Computed values

CHGNet 0.3.0 (machine-learned potential) run on orthorhombic CoNi3Si8 (No. 65), -2% strain applied along the [001] axis finished: strain energy per atom = 0.727 meV/atom, axial stress under uniaxial loading (tensile positive) = -0.902 GPa
PET-OMat-S (machine-learned potential) run on Ba2NbTiO6 (P4/mmm), +3.6% shear strain between [100] and [001] finished: strain energy per atom = 5.323 meV/atom, tangential stress = 3.434 GPa
GFN1-xTB (tight binding) run on monoclinic InAl3PAs3 (No. 6), -0.8% strain applied along the [001] axis finished: strain energy per atom = 0.214 meV/atom, axial stress under uniaxial loading (tensile positive) = -0.409 GPa
MACE-MPA-0+D3(BJ) (machine-learned potential) run on orthorhombic HfSnGe2O8 (No. 35), +2.25% biaxial (001) strain at constant perpendicular cell length finished: strain energy per atom = 12.88 meV/atom, mean in-plane normal stress in the tension-positive convention = 7.828 GPa